* molybdenum (space group Im3̄m, No. 229), ordered Sb-for-Mo substitution (1 per 16 Mo sites), Mo₁₅Sb (Pm-3m), neutral cell, [100] uniaxial tension with lateral and shear stresses relaxed: RPBE true tensile stress (at 15% tensile strain) 20.2 GPa, true tensile stress (at 17.5% tensile strain) 17.6 GPa
* lone Pb adatom on a suspended 1H-MoS₂ sheet, one layer thick, with a 21.8° tilt boundary of pentagons and heptagons with Mo-Mo bonds: rev-vdW-DF2 on r2SCAN+rVV10 geometries (remark: not checked against measurements) barrier to pass through the sheet from where it lands 4.44 eV
* Si2N2O on Si(001), Si atom (bonded to 1 F at 1.61 Å and 3 Si at 2.36 to 2.44 Å; bonded to the added F; 1.1 Å into the Si from the interface) at a Si dangling bond (backed by three Si) with added F (charge 0; 0.3 Å into the Si from the interface) in a stack: HSE06 ΔSCF (remark: atoms' shifts narrowly missed their lab check; one small model of the interface; the frozen core made Si's shifts 12% too large in test molecules) core-level Si 2p binding-energy shift (relative to the same atom without the defect) 1.07 eV
* amorphous ternary oxide containing indium and zinc in a mole ratio of 2 to 1, In atom (bonded to 5 O; 3.91 Å from the defect) at interstitial H (charge -1; as H on metal; nearest metals Zn at 1.7 Å, In at 2.1 Å, In at 3.0 Å, Zn at 3.3 Å and In at 3.9 Å): LAK on r2SCAN geometries (remark: such values missed their lab check, which had only other elements; a learned potential made the glass; usually not the lowest form at this charge) quadrupole coupling C_Q of ¹¹⁵In -170 MHz
* InGaZnO₄ in the amorphous phase, Zn atom (with a share of the trapped electrons; neighbours O at 2.06, 2.16, 2.17 and 2.26 Å; nearest metal Ga at 2.60 Å; 1.94 Å from the defect) at an O vacancy holding one H (charge -1; as H on metal; the missing O was bonded to 2 Ga and 1 Zn; nearest metals Ga at 1.4 Å, Zn at 1.9 Å, Ga at 2.3 Å, Ga at 3.0 Å and Zn at 3.4 Å): r2SCAN (remark: a learned potential made the glass; it may ionize in a larger cell; metals trap two of the electrons, and in HSE06 such forms are almost never as stable as charge +1) gain of s electrons in the atom's sphere (relative to the same atom without the defect) 0.08
* amorphous ternary oxide containing indium and gallium in a mole ratio of 1 to 2, O atom (bonded to 3 In and 1 Ga; 2.69 Å from the defect) at an O vacancy (charge 0; the missing O was bonded to 3 In and 1 Ga; nearest metals Ga at 1.8 Å, In at 2.0 Å, In at 2.0 Å, In at 2.8 Å and In at 3.6 Å): HSE06 on r2SCAN geometries (remark: such values missed their lab check; a learned potential made the glass) quadrupole coupling C_Q of ¹⁷O 2.81 MHz
* GaAs (F-43m) with Sn on 3.12% of the As sites (6.9×10²⁰ cm⁻³), periodic array of neutral dopants, at the undoped r2SCAN lattice, site symmetry -43m: r2SCAN (remark: not checked against measurements) mean nearest-neighbor distance of Sn 2.552 Å, displacement of Sn from the lattice site 0.00 Å, mean nearest-neighbor distance of the replaced atom in the undoped host 2.454 Å
* Ta₂O₅ (amorphous, 4.7 surface OH per nm²), C atom (in C6H16HfN2; bonded to 3 H and N; one of 2 alike) of the adsorbed product of the step O-H* + O-Hf(NEtMe)3* → (O)2Hf(NEtMe)2* + HNEtMe (earlier: Hf(NEtMe)4 binds at O-H and loses NEtMe as HNEtMe), coverage 0.79 × 10¹⁴ cm⁻²: r2SCAN+rVV10 (remark: one small patch, and a learned potential made the glass; the surface is metastable, as it has a lower form; the product may have lower forms) shortest bond length C-H 1.09 Å, longest bond length C-H 1.10 Å, bond length C-N 1.45 Å, height above the adsorbate-free surface's top heavy atom 2.4 Å
* alpha-aluminum oxide (space group R3̄c, No. 167), Ta incorporated on the Al sublattice (Ta_Al), charge 0, spin 1, about C3 symmetry, nucleus: Al with 6 O at 1.81 to 1.99 Å, 3.25 Å from the atom with the most spin, mean of 3 alike: r2SCAN on HSE06 geometries (remark: the isotropic part lacks core polarization) isotropic ²⁷Al hyperfine coupling a 9.32 MHz, axial ²⁷Al hyperfine coupling b (A∥ = a + 2b) 0.64 MHz
* GaN(101̄0) whose top Ga and N atoms carry one NH₂ and one H respectively, after F has displaced 4.1 NH₂ per nm², reaction NH2(surface) + HF(g) → F(surface) + NH3(g), 0.99 nm² surface cell: HSE06//r2SCAN+rVV10 (remark: not checked against measurements) mean reaction energy (from zero up to this coverage) -0.89 eV, mean reaction energy (from 2.0 per nm² up to this coverage) -0.78 eV
* 4H-SiC (space group P63mc), P on Si's site next to a vacancy of Si, in its lowest form at each charge: HSE06 (remark: not checked against measurements) relaxation volume (charge -2, Fermi level at the valence band top) 1.6 Å³, relaxation volume (charge -2, Fermi level at the conduction band bottom) 0.8 Å³, slope of the formation energy with tensile biaxial strain in the (001) plane (charge -2, Fermi level at the valence band top) 36 meV/%, slope of the formation energy with tensile strain under uniaxial stress along [100] (charge -2, Fermi level at the valence band top, minimum over orientations) -9 meV/%, slope of the formation energy with tensile strain under uniaxial stress along [100] (charge -2, Fermi level at the valence band top, maximum over orientations) 29 meV/%
* clean p(2×2)-reconstructed Si(100) surface with asymmetric (buckled) dimers after uptake of 3.4 N atoms/nm², reaction 1/2 N2(g) → N(surface), 1.18 nm² surface cell: rev-vdW-DF2//r2SCAN+rVV10 (remark: r2SCAN+rVV10 missed its lab check on metals; a rebuilt layer, which a real surface needn't reach) mean reaction energy (from zero up to this coverage) -1.30 eV, mean reaction energy (from 1.7 per nm² up to this coverage) -1.44 eV
* amorphous In-Zn oxide (In:Zn = 1:2), O atom (bonded to 1 In and 3 Zn; 3.26 Å from the defect) at an O vacancy (charge +2; the missing O was bonded to 2 In and 2 Zn; nearest metals In at 2.4 Å, In at 2.4 Å, Zn at 2.5 Å, Zn at 2.5 Å and Zn at 2.8 Å): LAK on r2SCAN geometries (remark: such values missed their lab check; a learned potential made the glass; includes a lasting rearrangement of the glass) quadrupole coupling C_Q of ¹⁷O 2.75 MHz
* Cu(vtms) adsorbed on Al/Cu-terminated θ-CuAl2(101), vtms: vinyltrimethylsilane, SiC5H12: rev-vdW-DF2 shortest bond from adsorbate Cu to surface Al 2.47 Å, shortest bond from adsorbate Cu to surface Cu 2.54 Å, shortest bond from adsorbate C to surface Al 2.06 Å, shortest bond from adsorbate C to surface Cu 2.27 Å, Cu-C bond length within the adsorbate 2.07 Å, C-C bond length within the adsorbate 1.57 Å
* an O vacancy near the interface of SiO2 on the polar faces of Al0.25Ga0.75N, 2.7 Å into the amorphous SiO2 from interface 2, the N face, (000-1), of Al0.25Ga0.75N against SiO2, at a site bonded to 2 Si: TASK (remark: one site in one model; includes a wider rearrangement of the stack; not converged with the cell's size; the same calculation in HSE06 missed its lab check) effective correlation energy U (charge +1) -1.77 eV
* non-crystalline HfO₂ layer over a non-crystalline InGa₃Zn₂O₈ underlayer, O atom (bonded to 3 Hf at 2.07 to 2.20 Å and 1 In at 2.45 Å; 2.5 Å from the defect's centre; 0.6 Å into the amorphous HfO2 from the interface) at an O vacancy (charge 0; 2.0 Å into the amorphous HfO2 from the interface) in a stack: r2SCAN ΔSCF on HSE06 geometries (remark: atoms' shifts narrowly missed their lab check; one small model of the interface; this charge may be bound only by the small cell) core-level O 1s binding-energy shift (relative to the same atom without the defect) 0.05 eV
* CH₃N(CH₃)CH₂C(CH₃)O* → CH₃N(CH₃)CHC(CH₃)O* + H* on η2-CuAl(001) (Al/Cu-terminated, axis convention b < c < a): rev-vdW-DF2 (remark: not checked against measurements) reaction energy (each species adsorbed separately) 0.25 eV
* clean RuAl(110), C atom (in C8H12Pt; bonded to H and 2 C, and to Ru of the surface; C-C 1.46 to 1.47 Å, C-surface Ru 2.16 Å) of reacted Pt(MeCp)Me3 (split into C8H12Pt (on Al and Ru), CH3 (on Al and Ru) and H (on Ru)), coverage 1.00 × 10¹⁴ cm⁻²: r2SCAN ΔSCF on r2SCAN+rVV10 geometries (remark: not checked against measurements; other products may be lower) core-level C 1s binding-energy shift (relative to C bonded to H, 2 C and Pt in gaseous Pt(MeCp)Me3, C-C 1.43 Å, C-Pt 2.33 Å, after adding the adsorbate-free surface's work function) -0.82 eV, initial-state part of the C 1s shift (relative to C bonded to H, 2 C and Pt in gaseous Pt(MeCp)Me3, C-C 1.43 Å, C-Pt 2.33 Å, after adding the adsorbate-free surface's work function) 1.81 eV, final-state (screening) part of the C 1s shift (relative to C bonded to H, 2 C and Pt in gaseous Pt(MeCp)Me3, C-C 1.43 Å, C-Pt 2.33 Å, after adding the adsorbate-free surface's work function) -2.63 eV
* amorphous Ga-Zn oxide (Ga:Zn = 5:1), O atom (bonded to 2 Ga and 1 Zn at 1.83 to 1.93 Å), defect-free, quenched sample 4: r2SCAN with semicore states (remark: such values missed their lab check; a learned potential made the glass) quadrupole coupling C_Q of ¹⁷O 4.82 MHz
* protonolysis reaction Pt(CH₃)₂(CO)₂(g) + HBr(g) → Pt(CH₃)Br(CO)₂(g) + CH₄(g): ωB97X-D3(BJ) reaction entropy at 298 K and 1 bar -10.2 J/(mol K), zero-point contribution to the reaction enthalpy 8.2 kJ/mol
* gallium arsenide, antisite Ga on the As sublattice (Ga_As), spin magnetic moments of 3 and 2 μB in charge states +1 and 0, respectively: DD-r2SCAN (remark: the spin is unsure) transition level above valence band (+1/0) 0.09 eV, transition level below conduction band (+1/0) 1.26 eV
* monoclinic hafnia (space group P2₁/c, No. 14), Y–Y complex (Y_Hf–Y_Hf), charge -1, spin 1/2, about C1 symmetry, nucleus: Hf with 7 O at 2.04 to 2.26 Å, 3.89 Å from the atom with the most spin: PBEsol on HSE06 geometries (remark: a lower, rearranged state exists) net spin on the atom (in its Voronoi cell) -0.001 electrons
* cassiterite (tin dioxide), Co incorporated on the Sn sublattice (Co_Sn), charge +1, spin 1, about C2v symmetry, nucleus: Sn with 6 O at 2.06 to 2.09 Å, 3.15 Å from the atom with the most spin, mean of 2 alike: PBEsol on HSE06 geometries (remark: the ground state is unsure; another electronic state than HSE06's; not a gapped ground state in this method) net spin on the atom (in its Voronoi cell) -0.002 electrons
* the reaction Pt(CH2CHCH2)2(g) + 6 (CH3)2NNH2(g) → Pt(s) + 6 CH3NCH2(g) + 6 HCN(g) + 11 H2(g): optB88-vdW//rev-vdW-DF2 (remark: this method missed its lab check, putting depositions too far uphill) electronic reaction energy 9.04 eV, reaction free energy with each gas at 1 bar (200 °C) -4.93 eV, reaction free energy with each gas at 1 bar (300 °C) -7.21 eV, reaction free energy with each gas at 1 bar (400 °C) -9.52 eV